{"compound": "N_O in low-density a-InGaZnO₄ (4.75 g/cm³)", "system": "at an O site originally bonded to Ga at 1.83 Å, Ga at 1.85 Å, Zn at 1.90 Å", "method": "HISS", "remark": "a learned potential made the glass; not checked against measurements, and a related check on crystals missed; a single hole may be bound too weakly; one site in one model", "transition level below conduction band (0/-1) [eV]": 0.48, "transition level above valence band (0/-1) [eV]": 2.98}